DFT results

Within DFT (r2SCAN), F at the Σ3 (111)[1-10] symmetric tilt grain boundary (coherent twin) in fcc Cu (substituting for Cu, 1.51 solute atoms per nm²) (remark: the solute's site lies off the boundary plane) is found to have a nearest-neighbor F-Cu distance (shortest) of 2.29 Å, a q_Bader(F solute) of -0.75 e and a Δδn (normal expansion, relative to clean GB) of 0.02 Å.